Within r2SCAN+rVV10, NaBa2AcSe4 (P2/m) is found to have an electron density of states mass of 0.64 m_e, an effective density of conduction states at 300 K of 1.3e+19 per cm³, a distance to the next conduction band of 1.52 eV, a hole mass of 1.4 m_e, a hole density of states mass of 3.0 m_e and an effective density of valence states at 300 K of 1.3e+20 per cm³.
Within r2SCAN meta-GGA, KLi3PbO4 (P-1) is found to have an electron density of states mass of 0.53 m_e, an effective density of conduction states at 300 K of 9.8e+18 per cm³, a distance to the next conduction band of 1.34 eV, a hole mass of 5.2 m_e, a hole density of states mass of 11 m_e and an effective density of valence states at 300 K of 8.6e+20 per cm³.